{"compound": "AlRuO4", "space_group": "C2/m", "method": "DFT (r2SCAN)", "site magnetic moment (max.) [μ_B]": 1.18, "volume magnetization μ0M [T]": 0.00, "min(E_non-FM) − EFM [meV per magnetic atom]": -39}